Computed values

compound, space group, system, theory, result, observed
Ag2CoSn, P4/nmm, "(100) surface, 6.1 Å film", DFT-PBE, work function 4.29 eV, -
ordered Mo0.5W0.5S2, -, nanosheet, DFT-PBEsol, calculated bandgap energy 1.80 eV, -
monoclinic In5N2As3, Cm, "mercury replacing indium (site 2 of 5), site fraction 1/15", DFT (r2SCAN), density of electronic states g(E) within roughly 0.4 eV on either side of the Fermi level 0.143 states/eV per atom, -
B4 MgO(10-10) surface, -, 5.7-Å-thick slab, DFT (r2SCAN), conduction band minimum below the vacuum level 2.27 eV, MgO (Fm-3m): electron affinity = 1 eV